We ran DFT-PBEsol on trigonal GaAlN2 [P3m1] (ordered, space group P3m1, 17% unlike pairs) and found that its relative energy vs. the P3m1 ordering with 33% heteroatomic pairs is -1.078 meV/atom.